Task: estimate the HSE06 on r2SCAN geometries result for an O atom (bonded to 1 In and 3 Ga; 2.94 Å from the defect) at interstitial H (charge -1; as H on metal; nearest metals Zn at 1.6 Å, In at 1.9 Å, Zn at 2.9 Å, In at 3.1 Å and Ga at 3.2 Å) in a-InGaZnO₄ (cooling rate 270 K/ps) (remark: such values missed their lab check; a learned potential made the glass; usually not the lowest form at this charge).
Answer: electric quadrupole coupling constant C_Q of the O-17 nucleus 1.08 MHz